Computed values

amorphous InGaZnO4 (cooled at 3 K/ps), Zn atom (bonded to 5 O at 2.02 to 2.10 Å), defect-free, quenched sample 3 by DFT (r2SCAN) (remark: such values missed their lab check; a learned potential made the glass) -> ⁶⁷Zn quadrupolar coupling constant C_Q 14.4 MHz, EFG asymmetry parameter η 0.41